Simulation summary

| Compound | Space group | Case | Method | Remark | Result |
|---|---|---|---|---|---|
| indium zinc oxide (amorphous, 1 In per 1 Zn) | - | O atom (bonded to 2 In and 2 Zn; 2.86 Å from the defect) at interstitial H (charge -1; as H on metal; nearest metals In at 1.8 Å, Zn at 2.6 Å, In at 3.1 Å, Zn at 3.1 Å and Zn at 3.1 Å) | HSE06 on r²SCAN geometries | such values missed their lab check; a learned potential made the glass; usually not the lowest form at this charge | ¹⁷O quadrupolar coupling constant C_Q -2.92 MHz |
| gaseous SiCpCl3 | - | name: trichloro(cyclopentadienyl)silane | G0W0@ωB97X-D3(BJ)//ωB97X-D3(BJ) | - | binding energy of occupied level 7 counted down from the HOMO, degenerate levels counted once 13.3 eV; binding energy of occupied level 8 counted down from the HOMO, degenerate levels counted once 13.6 eV; binding energy of occupied level 9 counted down from the HOMO, degenerate levels counted once 14.3 eV; binding energy of occupied level 10 counted down from the HOMO, degenerate levels counted once 14.6 eV; binding energy of occupied level 11 counted down from the HOMO, degenerate levels counted once 15.1 eV; binding energy of occupied level 12 counted down from the HOMO, degenerate levels counted once 17.3 eV |
| amorphous In-Ga-Zn oxide (In:Ga:Zn = 2:2:1) | - | O atom (neighbours Zn at 1.94 Å (which has 4 O), Zn at 1.97 Å (5 O), In at 2.04 Å (6 O)), defect-free, quenched sample 8, 1 eV broadening, energy scale calibrated to ZnO's measured peak | r²SCAN with half a core hole | such values missed their lab check; a learned potential made the glass | O K-edge absorption onset at a cross section of 0.25 Mb 531.10 eV; absorption-weighted mean photon energy ⟨E⟩ at the O K edge from 528 to 548 eV 538.86 eV; O K-edge XAS peak position (1st of 5 peaks) 533.7 eV; O K-edge absorption peak energy (2nd of 5 peaks) 535.7 eV; O K-edge XANES peak position (peak 3 of 5) 539.2 eV; E$_{peak}$ (O K-edge XAS, peak 4 of 5) 544.0 eV |
| sapphire (Al$_2$O$_3$) | - | $\mathrm{N_{O}}$ defect, total spin moment of 0 μB in the +3 charge state and 1 μB in the +2 charge state | hybrid DFT (HSE06) | it has rearranged away from the named sites; a lower electronic state was found; such energies were too low in their lab check | vertical emission energy for recombination of a conduction band electron with the defect in charge state +3 1.93 eV; vertical valence-band-to-defect transition energy, initial charge +3 6.19 eV |
| MgF$_2$ (110) surface | - | reaction Mg(acnac)* + F* + Hacnac(g) → Mg(acnac)2* + HF(g) (acnac = 4-iminopent-2-en-2-olate) at a top Mg atom (originally bonded to 5 F), surface unit cell of 1.58 nm² | r²SCAN+rVV10 | not checked against measurements; a state may be metastable | ΔE of ligand uptake 1.13 eV |
| amorphous In-Zn oxide (In:Zn = 1:3) | - | O atom (bonded to 1 In and 3 Zn at 1.98 to 2.12 Å), defect-free, quenched sample 7 | LAK on r²SCAN geometries | such values missed their lab check; a learned potential made the glass | ¹⁷O quadrupolar coupling constant C_Q 2.73 MHz |
| non-crystalline CaMgSi$_2$O$_6$ | - | one H2O molecule, saddle-point configuration at one amorphous cell's bottleneck, nearest atom 1.51 Å from the bottleneck center in the gas-free matrix, minimum penetrant–matrix distance H–O 1.24 Å | r²SCAN+rVV10 | a learned potential made the glass; bonds of the glass change; for the intact gas, which may also react with the glass; the gas reacts beyond the saddle; a lower path may be missing | 7th largest harmonic wavenumber of the guest species with the host immobilized 570 1/cm; 8th largest harmonic wavenumber of the guest species with the host immobilized 480 1/cm |
| amorphous In-Zn oxide (In:Zn = 1:2) | - | 13 O atoms (those within 4 Å of the defect) at interstitial H (charge -1; as H on metal; nearest metals Zn at 1.6 Å, In at 1.9 Å, Zn at 2.1 Å, Zn at 2.6 Å and Zn at 3.2 Å) | DFT (r2SCAN) | not checked against measurements; a learned potential made the glass; usually not the lowest form at this charge; without the cell's charged background, about 0.2 eV higher per unit of positive charge | mean initial-state ΔE$_B$(O 1s) relative to the same atoms with no defect -0.13 eV |
| amorphous InGaZnO_x (In/Ga/Zn molar ratio 1/2/1) | - | Ga atom (bonded to 4 O; 3.21 Å from the defect) at an O vacancy (charge +2; the missing O was bonded to 1 In, 1 Ga and 1 Zn; nearest metals Zn at 2.5 Å, In at 2.8 Å, Ga at 2.9 Å, Ga at 3.2 Å and Zn at 3.3 Å) | DFT (r2SCAN) | such values missed their lab check; a learned potential made the glass | NQCC C_Q for Ga-71 12.7 MHz; EFG asymmetry parameter η 0.71 |
| rutile GeO2 | P42/mnm | Mo migration by the interstitial mechanism, path: the lowest for long-range travel along one line, charge +2 | DFT (PBEsol) | a rival form or path lies close; the supercell may bias an open shell's anisotropy; not checked against measurements | dE_m/dε for in-plane biaxial strain, (001) plane (ε > 0 in tension) -83 meV/%; minimum strain derivative of the migration barrier over orientations, uniaxial stress along [100] (tensile strain positive) -52 meV/%; (∂E$_m$/∂ε)_max over orientations, uniaxial stress along [100], tension positive 11 meV/% |
| α-cristobalite SiO2(101) with 4.9 single silanols per nm² | - | C atom (in C8H17N2Ni; bonded to 2 N and C) of the adsorbed product of the step O-H* + Ni(iPr-amd)2 → O-Ni(iPr-amd)* + HiPr-amd (iPr-amd = N,N'-diisopropylacetamidinato), coverage 0.61 per nm² | r²SCAN on r²SCAN+rVV10 geometries | the product may have lower forms | Bader charge on C in the ground state 1.21 e |
| bare NiSi(010), in the setting Pnma, whose b is the shortest axis | - | C atom (bonded to 3 H and N) of intact adsorbed MeNH2, coverage 0.89 per nm² | PBEsol ΔSCF on r²SCAN+rVV10 geometries | not checked against measurements; the thin slab distorts; the surface is metastable, as it has a lower form | core-level C 1s binding-energy shift (relative to C bonded to 3 H and N in gaseous MeNH2, after adding the adsorbate-free surface's work function) -0.26 eV |
| surface reaction HCOOH_ads → HCO_ads + OH_ads on Ru(0001) with an O precoverage of 9.8 × 10¹⁴ atoms/cm² | - | 1.02 nm² surface supercell | harmonic transition-state theory on rev-vdW-DF2 | this method missed its lab check on clean surfaces' barriers; the barrier may be too high, as the path starts above the reactants' lowest state; the layer rearranges into a higher form than its reference, and a lower one may exist | decadic logarithm of the forward rate coefficient in s⁻¹ at 200 °C 3.4; decadic logarithm of the forward rate coefficient in s⁻¹ at 300 °C 4.9; decadic logarithm of the forward rate coefficient in s⁻¹ at 400 °C 6.0; log10(k$_{rev}$/s⁻¹) at 300 °C, per site at unit coverages 9.6 |
| Ge vacancy near the SiO$_2$/relaxed Si$_{0.25}$Ge$_{0.75}$(001) interface | - | at a depth of 3.3 Å in the Si$_{0.25}$Ge$_{0.75}$ from interface 2, with 3 Ge + 1 Si as nearest neighbors | DFT (r2SCAN) | one site in one model; a metastable level in HSE06; the defect moves or rebonds away from this site; its rebonding leaves an atom further out short of a bond; not converged with the cell's size; the same calculation in HSE06 missed its lab check | E$_t$ − E$_v$ (-3/-4), Si$_{0.25}$Ge$_{0.75}$ 0.32 eV |
| β-Si$_3$N$_4$ | - | nearest-neighbor $\mathrm{C_{Si}}$–$\mathrm{Va_{N}}$ pair, N site with Si coordination number 3 and average bond distance 1.74 Å, supercell moment 0 μB for charge -1, 1 μB for charge -2, metastable atomic arrangement for charge -2 | HISS | this method missed its lab check | E(-2/-1) - E$_{VBM}$ 6.14 eV; E$_{CBM}$ - E(-2/-1) 0.49 eV |
| Ag | Fm-3m, No. 225 | under [100] uniaxial tensile stress | DFT (r2SCAN) | not checked against measurements; approximate; only a few wavevectors were tested | ideal strength (true stress, limited by elastic instability) 5.77 GPa; relative elongation ΔL/L$_0$ at the first loss of stability 10.2 % |
| SiH$_2$Cl$_2$* → SiHCl$_2$* + H* elementary reaction on Si-terminated PtSi ((011) facet, axes b < a < c) with an Pt precoverage of 17.7 per nm² | - | 1.58 nm² surface supercell | optB88-vdW//rev-vdW-DF2 | the same calculation in rev-vdW-DF2 missed its lab check on clean surfaces' barriers; it binds differently on the clean surface | ΔΔE_TS (covered − clean, each vs. gas phase) -0.60 eV |
| gaseous Ir(N(CH3)2)Cl2 | - | - | ωB97M-V//ωB97X-D3(BJ) | strong spin-orbit coupling is left out | relative energy of the triplet state (singlet taken as zero) 24.5 kJ mol⁻¹ |
| clean (100) surface of silicon with buckled dimers in a p(2×2) arrangement | - | one impact of a neutral 25 eV Ar atom, polar angle 75° from the surface normal, flight line 0.90 Å from Si at the top and 1.96 Å from Si 0.7 Å down from the top, slab temperature 0 K, depth = distance below the highest host atom, negative if above | r²SCAN molecular dynamics | one trajectory, not a mean | ΔE$_{pot}$ at 36.9 fs 0.22 eV; ΔE$_{pot}$ at 42.9 fs 0.15 eV; ΔE$_{pot}$ at 66.8 fs 0.61 eV; ΔE$_{pot}$ at 86.7 fs 4.54 eV; ΔE$_{pot}$ at 92.1 fs 3.59 eV; ΔE$_{pot}$ at 125.5 fs 1.85 eV |
| Ir(cyclo[CCHCHCHCH]) adsorbed on Si-terminated IrSi(011) (axes b < a < c) precovered with 15.3 Si per nm² | - | 1.57 nm² surface supercell | RPBE//rev-vdW-DF2 | the same calculation in rev-vdW-DF2 missed its lab check on clean surfaces; an adsorbed state may be short-lived; the layer is metastable | formation energy (reference species: Ir(s), CH$_4$(g), H$_2$(g)) 5.74 eV; change in adsorption energy relative to the clean surface (positive = weaker binding) -1.17 eV |
| amorphous In-Ga-Zn oxide (In:Ga:Zn = 2:1:2) | - | In atom (bonded to 6 O; to 5 O without the defect; 3.91 Å from the defect) at an O vacancy holding one H (charge -1; as H on metal; the missing O was bonded to 2 In and 1 Ga; nearest metals Ga at 1.6 Å, In at 1.6 Å, In at 2.8 Å, Ga at 3.2 Å and Zn at 3.5 Å) | LAK on r²SCAN geometries | such values missed their lab check, which had only other elements; a learned potential made the glass; it may ionize in a larger cell; metals trap two of the electrons, and in HSE06 such forms are almost never as stable as charge +1 | ¹¹⁵In quadrupolar coupling constant C_Q 182 MHz |
| fluorinated bixbyite Y2O3(111), with 3.1 bridging F per nm² | - | C atom (in C5H7O2; bonded to O and 2 C; one of 2 alike) of reacted acetylacetone (enol) (split into C5H7O2 (on Y) and H (on O)), coverage 0.52 per nm² | r²SCAN+rVV10 | other products may be lower | internuclear distance of the carbon-oxygen bond 1.26 angstrom; shortest C-C bond distance 1.41 angstrom; max. C-C bond distance 1.50 angstrom; vertical offset Δz from the highest non-H atom of the pre-adsorption surface 1.9 angstrom |
| monoclinic HfO$_2$ | - | nearest-neighbor $\mathrm{Y_{Hf}}$–$\mathrm{Va_{O}}$ pair, ground-state structure at each charge state q | DFT (r2SCAN) | its two charges lie on unlike sites or axes; not checked against measurements | E(-1/0) - E$_{VBM}$ 3.77 eV; dε(0/-1)/dP, referenced to the VBM 2 meV/GPa; pressure coefficient of the depth of the (0/-1) charge transition level below the conduction band edge 3 meV/GPa |
| bixbyite In$_2$O$_3$ | - | nearest-neighbor $\mathrm{C_{O}}$–$\mathrm{H_{i}}$ pair, total spin moment of 0 μB in the +3 charge state and 1 μB in the +2 charge state, with a metastable structure in the +3 charge state | hybrid DFT (HSE06) | it has rearranged away from the named sites; one charge is never the lowest (negative U); the host also self-traps holes; from an extrapolated curve; such barriers missed their lab check, and real ones can be far lower | Marcus activation energy for hole capture by the defect in charge state +2 0.00 eV |